Simulation summary

## H-passivated Si(110) with a single H bonded to every outermost Si atom, reaction Si-H* + SnCl4 → Si-Cl* + SnHCl3, 1.25 nm² supercell, gas pressure 10 Pa
transition-state theory on r2SCAN+rVV10 results
remark: this method missed its lab check on sticking probabilities
log10 of the net rate per site in s⁻¹, ignoring competing reactions (150 °C): -12.7
log10 of the net rate per site in s⁻¹, ignoring competing reactions (250 °C): -10.3
log10 of the net rate per site in s⁻¹, ignoring competing reactions (350 °C): -8.6
log10 of the net rate per site in s⁻¹, ignoring competing reactions (450 °C): -7.4

## gaseous CoCl, name: cobalt monochloride
r2SCAN-D4//ωB97X-D3(BJ) results
remark: not checked against measurements; not a one-electron transition, so may not be a spectrum's first strong band
vertical ionization energy: 8.72 eV

## O interstitial in low-density amorphous InGaZnO₄ (4.75 g/cm³), at a site where it rests at charge 0 as a peroxide ion, with O bonded to Zn at 1.96 Å, Ga at 2.13 Å, and O bonded to Zn at 2.02 Å, In at 2.16 Å
r²SCAN results
remark: a learned potential made the glass; not checked against measurements, and a related check on crystals missed; the RPA puts such levels lower in energy; one site in one model
transition level below conduction band (0/-2): 0.81 eV

## dissociation of adsorbed NH₂N into adsorbed NHN and H on Ni(111)
harmonic transition-state theory on RPBE//rev-vdW-DF2 results
log10 of the forward rate constant in s⁻¹ (200 °C): 0.4
log10 of the forward rate constant in s⁻¹ (300 °C): 2.5
log10 of the forward rate constant in s⁻¹ (400 °C): 4.1
log10 of the backward rate constant in s⁻¹ (300 °C, per site at unit coverages): 2.9